First-principles data

r2SCAN meta-GGA gives a Ga atom (bonded to 4 O; 3.10 Å from the defect) at interstitial H (charge +1; as a hydroxyl; nearest metals Ga at 2.5 Å, In at 2.6 Å, Ga at 2.6 Å, In at 2.7 Å and In at 2.9 Å) in amorphous In-Ga oxide (In:Ga = 1:2) (remark: not checked against measurements; a learned potential made the glass; without the cell's charged background, about 0.2 eV higher per unit of positive charge; with the core hole its sign may differ) an initial-state Ga 1s core-level shift (CLS) from the mean Ga binding energy in the defect-free film of 0.44 eV and a Ga 1s binding energy shift without final-state effects, relative to the same atom in the absence of the defect of 0.09 eV.

RPBE//rev-vdW-DF2 predicts that SiH4/Cl-covered δ-Ni2Si(100) (b < a < c, Ni-terminated, 5.7 Cl/nm²) (simulation cell of 1.05 nm² in the surface plane) (remark: the same calculation in rev-vdW-DF2 missed its lab check on clean surfaces) has an adsorption energy, with more negative values meaning stronger binding of -0.63 eV and an adsorption energy difference from the bare surface (positive if weaker) of 0.47 eV.

DD-r2SCAN gives Cl_O in cubic Y2O3 (Ia-3) (total magnetic moment 0 μB for q = +1 and 1 μB for q = 0) (remark: such values missed their lab check) a Franck–Condon energy E_FC in final charge state +1, from the ground-state geometry of initial charge state 0 of 1.36 eV, a HR factor, q = +1, starting at the q = 0 geometry of 36, a ħω_eff, charge state q = +1, along the +1/0 configuration coordinate of 34 meV and a ħω_eff, charge state q = 0, along the +1/0 configuration coordinate of 35 meV.

r2SCAN meta-GGA gives the (10-10) surface plane of HfB2 (P6/mmm) (AlB2-type structure, 16.3 Å slab, stepped surface, 4.69 × 4.69 Å cell at 96°, one of the two faces, Hf atom 0.72 Å below the topmost atom) (remark: r2SCAN probably overstates the clean faces' magnetism) a net Bader charge of 1.67 e and a nearest Hf–B separation of 2.45 angstrom.